Simulation summary

Compound & System & Theory & log10 of the reverse reaction rate per site in s⁻¹ at unit coverages and 300 °C & log10 of the reactive sticking probability at 300 °C \\
\hline
reaction Ir(MeCp)(chd)* → Ir(chd)* + (MeCp)* on Ir(100) & chd: 1,3-cyclohexadiene & harmonic transition-state theory on RPBE//rev-vdW-DF2 & -4.4 & 0.0 \\
decomposition of chemisorbed or physisorbed CoH(PF$_{3}$)$_{4}$ to surface-bound Co(PF$_{3}$)$_{4}$ and H on Co/Si-terminated CoSi$_{2}$(110) & - & harmonic transition-state theory on RPBE//rev-vdW-DF2 & 12.1 & -15.6 \\